Computed values

SevenNet-l3i5 (machine-learned potential) predicts that Pd6NiAg2Sn3 (space group C2/m) has a G_VRH of 35.02 GPa, an aggregate Young's modulus Y (VRH) of 96.75 GPa, a maximum zone-centre vibrational frequency of the computational cell of 185.5 cm^-1, a mixing energy relative to Pd2NiSn and Pd2AgSn in the P4/mmm structure of 8.597 meV/atom, a ν (Hill average) of 0.381 and a polycrystalline longitudinal sound velocity of 4.174 km s⁻¹.
SevenNet-l3i5 (machine-learned potential) predicts that Hf6AgSb2 (space group P-62m) has a G_VRH of 26.17 GPa, an aggregate Young's modulus Y (VRH) of 73.02 GPa, an elastic stiffness c11 of 145.9 GPa, an elastic stiffness c12 of 108.2 GPa, an elastic stiffness c13 of 105.9 GPa and an elastic stiffness c33 of 121.6 GPa.